Simulation summary

| Formula | Symmetry | Case | Functional | Remark | Hall carrier density at 295 K from the absolute value of the average Hall coefficient [×10²² cm⁻³] | Hall mobility μH at 295 K per nanometer of mean free path [cm² V⁻¹ s⁻¹] |
|---|---|---|---|---|---|---|
| La3Rh4Ge4 | Immm | r2SCAN structure, axes a < b < c | PBEsol + Boltzmann transport with a constant mean free path | the same calculation in r2SCAN missed its lab check; so anisotropic that a polycrystal's value can lie far from the mean | 5.23 | 0.531 |